Computed values

orthorhombic Sb₂Se₃ (Pnma, No. 62); rev-vdW-DF2; strong-absorption edge at α = 10 × 10⁴ cm⁻¹: 1.159 eV; reflectivity R(λ = 589 nm): 55.64 %; index of refraction at 589 nm: 5.072; imaginary part of the refractive index at 589 nm: 2.977; index of refraction at 193 nm: 0.960; imaginary part of the refractive index at 193 nm: 1.563; vs experiment: refractive index = 5.132 (at 633 nm, crystalline state, ellipsometry)
hexagonal BaF₂; GGA-PBEsol; strong-absorption edge at α = 10 × 10⁴ cm⁻¹: 6.929 eV; reflectivity R(λ = 589 nm): 6.950 %; index of refraction at 589 nm: 1.716; imaginary part of the refractive index at 589 nm: 0.000; index of refraction at 193 nm: 2.031; imaginary part of the refractive index at 193 nm: 0.007; vs experiment: BaF2 (cubic, Fm-3m): refractive index = 1.4744 (single crystal, at 589 nm, 298 K)
AuCl₃ (P2₁/c, No. 14), ε_biax = +2.25% in the (001) plane; rev-vdW-DF2; strong-absorption edge at α = 10 × 10⁴ cm⁻¹: 1.553 eV; reflectivity R(λ = 589 nm): 26.27 %; index of refraction at 589 nm: 2.154; imaginary part of the refractive index at 589 nm: 1.319; index of refraction at 193 nm: 2.015; imaginary part of the refractive index at 193 nm: 0.242
KMgIrCl₆ (P312, No. 149), in the RbMgIrCl₆ lattice; DD-r²SCANH; strong-absorption edge at α = 10 × 10⁴ cm⁻¹: 5.798 eV; reflectivity R(λ = 589 nm): 6.749 %; index of refraction at 589 nm: 1.702; imaginary part of the refractive index at 589 nm: 0.000; index of refraction at 193 nm: 1.846; imaginary part of the refractive index at 193 nm: 0.008